{"compound": "rock-salt SrS", "space_group": "Fm-3m", "system": "+1.5% biaxial strain in the (001) plane, other dimensions held", "method": "SevenNet-0 (machine-learned potential)", "total energy per atom referenced to zero strain [meV per atom]": 4.562, "average in-plane stress (σ_xx + σ_yy)/2 (tensile > 0) [GPa]": 1.669}
{"compound": "SrHgO2 (strontium mercury oxide)", "space_group": "R-3m, rhombohedral", "system": "(0001) biaxial strain, ε = -0.75%", "method": "r2SCAN", "total energy per atom referenced to zero strain [meV per atom]": 0.812, "average in-plane stress (σ_xx + σ_yy)/2 (tensile > 0) [GPa]": -0.657}
{"compound": "zinc-blende ZnSe", "space_group": "F-43m", "system": "-2% uniaxial strain along [111]", "method": "PBE", "total energy per atom referenced to zero strain [meV per atom]": 2.451, "σ (uniaxial, tension positive) [GPa]": -1.610}
{"compound": "Pd", "space_group": "Fm-3m", "system": "+2.25% shear strain between [110] and [001]", "method": "EAM (force field)", "total energy per atom referenced to zero strain [meV per atom]": 1.663, "τ [GPa]": 1.603}
{"compound": "SnSi3 (tin silicide)", "space_group": "P-4m2, tetragonal", "system": "-1.6% strain applied along the [100] axis", "method": "r2SCAN", "total energy per atom referenced to zero strain [meV per atom]": 2.607, "σ (uniaxial, tension positive) [GPa]": -2.264}
{"compound": "zinc-blende indium phosphide", "space_group": "F-43m, cubic", "system": "-2% strain applied along the [111] axis", "method": "LAK", "total energy per atom referenced to zero strain [meV per atom]": 4.355, "σ (uniaxial, tension positive) [GPa]": -2.452}
{"compound": "wurtzite gallium nitride", "system": "(0001) biaxial strain, ε = -0.75%", "method": "PBEsol", "total energy per atom referenced to zero strain [meV per atom]": 1.814, "average in-plane stress (σ_xx + σ_yy)/2 (tensile > 0) [GPa]": -3.309}
{"compound": "CuAu-type InGaP2", "system": "(001) biaxial strain, ε = +3%", "method": "GFN1-xTB (tight binding)", "total energy per atom referenced to zero strain [meV per atom]": 12.06, "average in-plane stress (σ_xx + σ_yy)/2 (tensile > 0) [GPa]": 2.594}
{"compound": "cubic boron arsenide", "system": "+2.4% axial strain along [001] at fixed cross-section", "method": "r2SCAN", "total energy per atom referenced to zero strain [meV per atom]": 6.692, "σ (uniaxial, tension positive) [GPa]": 6.799}
{"compound": "beryllium sulfate (BeSO4)", "space_group": "I-4, tetragonal", "system": "+2% biaxial strain parallel to (001), zero out-of-plane strain", "method": "LDA", "total energy per atom referenced to zero strain [meV per atom]": 0.706, "average in-plane stress (σ_xx + σ_yy)/2 (tensile > 0) [GPa]": 1.109}
{"compound": "3C-silicon carbide", "system": "+2.4% axial strain along [110] at fixed cross-section", "method": "PET-MAD-S 1.6 (machine-learned potential)", "total energy per atom referenced to zero strain [meV per atom]": 8.286, "σ (uniaxial, tension positive) [GPa]": 10.57}
{"compound": "GaAlN2 (gallium aluminum nitride)", "space_group": "P4/mmm, tetragonal", "system": "-2% strain applied along the [001] axis", "method": "optB88-vdW", "total energy per atom referenced to zero strain [meV per atom]": 3.141, "σ (uniaxial, tension positive) [GPa]": -5.617}